First-principles data

FePI in Pmn21, +2% uniaxial strain along [010], other dimensions held by GW (G₀W₀@PBE) → calculated direct band gap 0.748 eV
NaCl-type lithium bromide, at 6 GPa by HSE06@PBE → calculated direct band gap 7.013 eV; vs experiment: LiBr (NaCl structure, Fm-3m) at ambient pressure: band gap 7.6 eV